Computed values

Calculations on Ag3Co [I4/mmm] with DFT-PBEsol (remark: not the ground state) yield a heat of formation of 0.37 eV/atom.

With SCAN+rVV10, we obtain for monoclinic MgZnCd2S2Se2 [Pm] a heat of formation of -0.93 eV/atom.

With RPA@r2SCAN, we obtain for monoclinic MgAl2HfN4 [P2/m] a heat of formation of -1.44 eV/atom.

Calculations on monoclinic MgBiSbF8 [Cm] with HSE06+D3(BJ) yield a heat of formation of -2.74 eV/atom.

Calculations on hexagonal W2N3 [P6_3/mmc] with DFT (LDA) yield a heat of formation of -0.74 eV/atom.

Calculations on orthorhombic B4N2PAs [Pmm2] with TM yield a heat of formation of -0.11 eV/atom.

Calculations on InGa6P4Sb3 [Cm] with DFT-PBEsol yield a heat of formation of -0.20 eV/atom.

With DFT-HSE06, we obtain for tetragonal Ga4PN2Sb [P-4m2] a heat of formation of -0.04 eV/atom.

Calculations on tetragonal Heusler FeRh2Sn with DFT-HSE06 (remark: not the ground state) yield a heat of formation of -0.61 eV/atom.

With TM, we obtain for tetragonal ZrTaRu2 [P4/mmm] a heat of formation of -0.48 eV/atom.

With PET-MAD-S 1.6 (machine-learned potential), we obtain for hexagonal Sc2Se [P6_3/mmc] a heat of formation of -1.14 eV/atom.

Calculations on orthorhombic CrIrTe [Cmcm] with r2SCAN+rVV10 (remark: doubtful: it includes the strain energy of another functional's geometry) yield a heat of formation of -0.17 eV/atom.